Simulation summary

Q: What does HSE06 give for GdFeO3 (space group Pnma) (remark: the highest of several in any direction)?
A: The ω_LO(Γ) is 643 cm⁻¹.

Q: What does HSEsol give for MgAl2O4 spinel (space group Fd-3m) (remark: the highest of several)?
A: The ω_LO(Γ) is 869 cm⁻¹.

Q: What does r²SCAN0 give for 2H-WSe₂ (space group #194) (remark: the highest of several in any direction)?
A: The ω_LO(Γ) is 325 cm⁻¹.

Q: What does r²SCAN+D4 give for xenotime HoPO₄ (remark: the highest of several in any direction)?
A: The ω_LO(Γ) is 1194 cm⁻¹.

Task: estimate the revPBE+D3 result for orthorhombic Mn1 O3 Tb1 (space group #62) (remark: the highest of several in any direction).
Answer: ω_LO(Γ) 666 cm⁻¹

Task: estimate the PBE0 result for Co3O4 (space group Fd-3m) (remark: the highest of several).
Answer: ω_LO(Γ) 747 cm⁻¹

Q: What does PBE+D3 give for 1T-ZrS₂ (space group #164) (remark: the highest of several in any direction)?
A: The ω_LO(Γ) is 344 cm⁻¹.

Task: estimate the PBEsol result for alpha-Mn₃O₄ (remark: the highest of several in any direction).
Answer: ω_LO(Γ) 619 cm⁻¹

Task: estimate the HSE06 result for beta-Bi₂Mo₂O₉ (remark: the highest of several in any direction).
Answer: ω_LO(Γ) 973 cm⁻¹

Q: What does HSEsol give for wurtzite ZnO (remark: the highest of several in any direction)?
A: The ω_LO(Γ) is 599 cm⁻¹.
Measurements on it find a zone-centre LO phonon of 590 cm⁻¹ (wurtzite).

Task: estimate the r²SCAN result for cubic SrTiO₃ (space group #221) (remark: the highest of several).
Answer: ω_LO(Γ) 772 cm⁻¹

Task: estimate the r²SCAN+D4 result for orthorhombic K2 O4 S1 (space group #62) (remark: the highest of several in any direction).
Answer: ω_LO(Γ) 1192 cm⁻¹

Task: estimate the HSE06+D3 result for 1T-PtS₂ (remark: the highest of several in any direction).
Answer: ω_LO(Γ) 353 cm⁻¹

Task: estimate the r²SCAN+U result for RbCoF3 (space group Pm-3m) (remark: the highest of several; with HSE06's ε∞).
Answer: ω_LO(Γ) 477 cm⁻¹

Q: What does PBE+U give for tetragonal Cl4 O1 W1 (space group #79) (remark: the highest of several in any direction)?
A: The ω_LO(Γ) is 882 cm⁻¹.

Q: What does r²SCAN+rVV10 give for rock-salt EuTe (space group Fm-3m) (remark: the same as its TO mode, since it is a metal in this method)?
A: The ω_LO(Γ) is 116 cm⁻¹.
As measured, EuTe (phase not stated) has a zone-centre LO phonon of 145 cm⁻¹ (1.8 K, resonant Raman scattering).

Q: What does r²SCAN+rVV10 give for Cs2SO4 (space group Pnma) (remark: the highest of several in any direction)?
A: The ω_LO(Γ) is 1153 cm⁻¹.

Task: estimate the r²SCAN+D3 result for monoclinic Cl5 K1 Pb2 (space group #14) (remark: it relaxed far from the starting structure; the highest of several in any direction).
Answer: ω_LO(Γ) 231 cm⁻¹

Task: estimate the r²SCAN result for monoclinic K₃YF₆ (remark: the highest of several in any direction).
Answer: ω_LO(Γ) 472 cm⁻¹

Task: estimate the B3LYP result for honeycomb Li₂IrO₃ (remark: the highest of several in any direction).
Answer: ω_LO(Γ) 745 cm⁻¹

Q: What does r²SCAN0 give for corundum-type Mg4Ta2O9 (space group P-3c1) (remark: the highest of several in any direction)?
A: The ω_LO(Γ) is 838 cm⁻¹.

Q: What does PBE give for hübnerite (MnWO₄) (remark: the highest of several in any direction)?
A: The ω_LO(Γ) is 795 cm⁻¹.

Task: estimate the PBE result for Ruddlesden-Popper Sr₂TiO₄ (remark: the highest of several in any direction).
Answer: ω_LO(Γ) 688 cm⁻¹

Task: estimate the B3LYP result for scheelite SrWO4 (space group I41/a) (remark: the highest of several in any direction).
Answer: ω_LO(Γ) 900 cm⁻¹

Task: estimate the r²SCANh result for chalcostibite CuSbS₂ (remark: the highest of several in any direction).
Answer: ω_LO(Γ) 360 cm⁻¹

Q: What does HSE06+D3 give for tetragonal Ca1 O4 W1 (space group #88) (remark: the highest of several in any direction)?
A: The ω_LO(Γ) is 931 cm⁻¹.

Q: What does PBE+U give for monoclinic O4 W1 Zn1 (space group #13) (remark: the highest of several in any direction)?
A: The ω_LO(Γ) is 859 cm⁻¹.

Q: What does r²SCAN+D3 give for stannite Cu₂CoSnS₄ (remark: the highest of several in any direction; with PBEsol+U's ε∞)?
A: The ω_LO(Γ) is 354 cm⁻¹.

Task: estimate the r²SCAN+D3 result for orthorhombic YFeO3 (space group Pnma) (remark: the highest of several in any direction; with HSE06's ε∞).
Answer: ω_LO(Γ) 696 cm⁻¹

Q: What does revPBE+D3 give for monoclinic Li1 O8 V3 (space group #11) (remark: the highest of several in any direction)?
A: The ω_LO(Γ) is 1038 cm⁻¹.

Q: What does r²SCAN give for geikielite (MgTiO₃) (remark: the highest of several in any direction)?
A: The ω_LO(Γ) is 813 cm⁻¹.

Q: What does HSEsol give for perovskite YTiO3 (space group Pnma) (remark: the highest of several in any direction)?
A: The ω_LO(Γ) is 700 cm⁻¹.